DFT results

| crystal | symmetry | system | functional | remark | result |
|---|---|---|---|---|---|
| wurtzite gallium mononitride | P6₃mc | Ga-vacancy-assisted migration of Ga-site Mg, path: the lowest for long-range travel within one plane, charge -4 | HSE06 | the pair may not be bound; a rival form or path lies close; not checked against measurements | migration volume (positive if pressure raises the barrier) -2.6 Å³; slope of the migration barrier with tensile biaxial strain in the (001) plane 61 meV/%; slope of the migration barrier with tensile strain under uniaxial stress along [100] (minimum over orientations) -52 meV/%; slope of the migration barrier with tensile strain under uniaxial stress along [100] (maximum over orientations) 126 meV/% |
| (001) CuCl₂ | - | ligand transfer Cl* + HCOOH → HCOO* + HCl, which hands HCOO to a top Cu atom (originally bonded to 4 Cl), cell area 1.67 nm² | r2SCAN+rVV10 | a lower magnetic state may exist; the saddle may be that of another motion | Bader charge of the reacting Cu atom at the transition state 1.06 e; Bader charge of the reacting Cl atom at the transition state -0.52 e; Bader charge of the reacting H atom at the transition state 0.47 e |
| Sb substituting for one Si atom at a depth of 0.4 Å in Si-terminated ZrSi₂(021) | - | axes c < a < b | BEEF-vdW on rescaled rev-vdW-DF2 geometries | the same calculation in rev-vdW-DF2 missed its lab check on pure metals | substitution energy (Sb taken from gaseous SbH3 minus 3/2 H2, Si returned to solid Si) -2.27 eV; segregation energy (from the like site 5.3 Å deep, negative if this site is favored) -1.54 eV |
| Si–Ge bond cleavage in SiH₂(GeH₃)-GeH₃ (SiGe cluster model) by OH⁻ and N(CH₃)₄⁺ in aqueous solution | - | explicit solvation by 3 extra waters, 1 molar etchant in preassociated form, associative channel | r2SCAN-D4/SMD//B3LYP-D4 | this method missed its lab check | Gibbs energy of the reactant complex relative to the separated reactants (25 °C) 27.2 kJ/mol; Gibbs energy of the first intermediate relative to the separated reactants (adduct, 25 °C) 23.7 kJ/mol; Gibbs energy of the second intermediate relative to the separated reactants (with the bond broken and a new group on the center, 25 °C) 16.4 kJ/mol; Gibbs energy of the third transition state relative to the separated reactants (H transfer, 25 °C) 12.5 kJ/mol; Gibbs energy of the product complex relative to the separated reactants (25 °C) -51.9 kJ/mol |
| free-standing (001)-oriented anatase TiO₂ film (I41/amd, 6 cation layers thick) | - | 2×2 lateral supercell (A = 57 Å²), top and bottom surfaces each carrying 3 HCl | PBEsol on r2SCAN+rVV10 geometries | not checked against measurements; these methods wrongly put other TiO2 phases below rutile | energy relative to the bulk rutile (P42/mnm) phase and free HCl at 0 K -61.3 meV per cation; energy of the crystal that it was cut from relative to the bulk rutile (P42/mnm) phase -63.4 meV per cation |
| nitrogen substituting for oxygen in amorphous gallium zinc oxide with Ga:Zn = 1:1 | - | site: O, original bonds: O–Ga 1.88 Å, O–Ga 1.88 Å, O–Ga 1.97 Å | HSE06 (relaxed in HSE06) | a learned potential made the glass; not checked against measurements, and a related check on crystals missed; one site in one model | reaction energy of filling the O vacancy (negative if favourable) (from ½N2, charge 0 when empty and -1 when filled, Fermi level at the conduction band minimum) -1.31 eV; reaction energy of filling the O vacancy (negative if favourable) (from ½N2, charge +2 when empty and -1 when filled, Fermi level at the conduction band minimum) -2.36 eV |
| aqueous conversion of [Co(C2H7NO)(OH)(H2O)3]⁺ (octahedral, quartet, ligand bound by 1 alcohol OH and 1 amine N, protonated at coordinated alcohol O) to [Co(C2H7NO)(OH)(H2O)4]⁺ (octahedral, quartet, ligand bound by 1 amine N, protonated at alcohol O) | - | balanced by liquid water; ligand, in any protonation state: ethanolamine | ωB97M-V/SMD//B3LYP-D4 with 12 explicit outer waters and a learned potential's vibrations | not checked against measurements; unsure by about 10 kJ/mol | standard Gibbs energy change at 25 °C 14.0 kJ/mol |
| the gas-phase dissociative electron attachment e⁻ + Si(GeH3)(OMe)3 → Si(OMe)3⁻ + GeH3 | - | - | PBE0-D3(BJ)//ωB97X-D3(BJ) | not checked against measurements | thermochemical threshold energy at 0 K 1.91 eV |